Task: estimate the r2SCAN result for AlO(OH) (aluminium oxide hydroxide) (space group #31) (600 K).
Answer: 50% thermal conductivity accumulation frequency 220 1/cm and 90% thermal conductivity accumulation frequency 463 1/cm